Simulation summary

AcGaO (P2_1/m), wavelength: 1064, thickness: 10
functional: DFT (r2SCAN)
b* value: 2
C*: 4
solar absorptance of a flat surface: 62 %
luminous transmittance in daylight (10 nm film): 39 %
hyperbolic bandwidth: 0.39 eV
polarised reflectance contrast ΔR at 1064 nm: 29 points